When the second transition state in the aqueous cleavage of the Si-H bond of Si(SiH3)(SnH3)(OH)-H (a cluster model of SiGeSn) by HF2⁻ (3 further explicit waters, etchant at 1 mol/L, associative path; at this point: Si-H breaks and H transfer) is calculated with ωB97M-V/SMD//B3LYP-D4, the Wiberg index of the scissile Si–H bond to the leaving group is 0.38, the IAO charge on the central Si atom is 0.95 e and the leaving-hydrogen IAO charge is -0.32 e.

We ran ωB97M-V/SMD//B3LYP-D4 on the fourth transition state in the aqueous cleavage of the Si-H bond of SiF3-H by NH2O⁻ (3 further explicit waters, etchant at 1 mol/L, associative path; at this point: Si-H breaks and H transfer) and found that its Wiberg index of the scissile Si–H bond to the leaving group is 0.32, its IAO charge on the central Si atom is 1.85 e and its leaving-hydrogen IAO charge is -0.20 e.